Calculated properties

According to HSE06, Ti2Ru4AgAl3 (space group P4mm, #99) has a calculated electronic band gap of 0.00 eV.
At the rVV10 level, HfSn4Se10 (space group P-3m1) shows a calculated electronic band gap of 0.26 eV.
At the vdW-DF level, BaPdCuSi (space group R3m, #160) shows a near-Fermi-level density of states (DOS, window half-width ≈ 0.2 eV) of 0.465 states/eV per atom and a mean carrier speed at the Fermi energy of 5.834 10⁵ m/s.
According to r²SCAN, CsCuSe (space group Cmcm, #63) has a calculated electronic band gap of 1.82 eV.
According to LDA, Mg3Hf2Zr4In3 (space group P-1, #2) (remark: doubtful: it includes the strain energy of another functional's geometry) has an energy relative to the composition-weighted average of MgZr2In and MgHf2In in their P4/mmm forms of -0.158 meV/atom.
According to r2SCANh, Sr2SiF8 (space group C2/m, #12) (uniaxial strain ∥ [001]: +3%) has a volume per atom of 14.3 Å^3/atom.
According to PBEsol, SrYZn (space group P4/nmm, #129) has a compression modulus of 31 GPa.
According to PET-OMat-S+D3(BJ) (machine-learned potential), PtSSe (space group C2/m, #12) (+1.2% biaxial strain parallel to (100)) (remark: without LO-TO splitting) has a highest optical phonon frequency at Γ of 324 cm⁻¹.
At the HSE06 level, β-Al2TiO5 (space group Cmcm, #63) (+0.75% biaxial strain parallel to (100)) shows a calculated electronic band gap of 4.78 eV.
At the r²SCAN level, Sr2HfPtO6 (space group C2/m) (+3% biaxial strain in the (001) plane, other dimensions held) shows an εs of 25.8.
According to PET-OMat-S (machine-learned potential), LiY2AuO2Te2 (space group P-4m2, #115) (remark: without LO-TO splitting) has a highest optical phonon frequency at Γ of 460 cm⁻¹.
At the MACE-MPA-0 (machine-learned potential) level, GaVO4 (space group P2/c, #13) (lattice parameters set to GaTaO4 values) shows a lowest Γ-point phonon frequency excluding acoustic modes (imaginary reported as negative) of 37.55 cm⁻¹.
According to PBEsol, Ga2Al2BP5 (space group R3m, #160) (+1.5% biaxial strain parallel to (10-10)) has a lowest Γ-point phonon frequency excluding acoustic modes (imaginary reported as negative) of 64.66 cm⁻¹.
At the r²SCAN level, AgIn (space group P21/m, #11) shows a volume per atom of 21.0 Å^3/atom.
At the r²SCAN level, Cs3NaTe (space group Pm-3m, #221) shows a volume per atom of 82.8 Å^3/atom.
At the PBEsol level, Y2Si3 (space group Fdd2, #43) shows a ρ(300 K) of 47.8 μΩ-cm.